Calculated properties

- orthorhombic bismuth oxysulfide in Pnma, no. 62: r2SCAN+rVV10 volumetric mass density 9.10 g/cm³, energy above the convex hull of competing phases -45 meV atom⁻¹, cohesive energy E_c 3.89 eV/atom